First-principles data

DFT-LDA gives Ag2CuIn4 [C2/m] a density of states within about 0.2 eV of the Fermi level of 0.379 states/eV per atom.

DFT-LDA gives MoCo [Pnma] (remark: doubtful: it includes the strain energy of another functional's geometry) a formation energy of 0.11 eV per atom.

HSE gives tetragonal Zr₂IrNi₃Si₄ [P-4m2] (+1% biaxial strain parallel to (001)) a density of states within about 0.2 eV of the Fermi level of 0.203 states/eV per atom.

PET-MAD-S 1.6 (machine-learned potential) predicts that monoclinic Sr₂LuInTe₄ [P2/m] (3 GPa) has a volume of 32.0 Å³ per atom.

GGA-PBEsol gives chalcopyrite CuBSe₂ (+1% biaxial (100) strain at constant perpendicular cell length) an electron effective mass of 0.43 electron masses.

HSE predicts that TaCo2In [P4/mmm] has a calculated band gap of 0.00 eV.

mBEEF gives trigonal SnPt₂SSe₅ [P3m1] (remark: doubtful: it includes the strain energy of another functional's geometry) a formation energy of -0.34 eV per atom.

rVV10 gives monoclinic NiTa₂Se₆ [C2/m] (remark: without LO-TO splitting) a highest zone-center phonon of 283 cm⁻¹.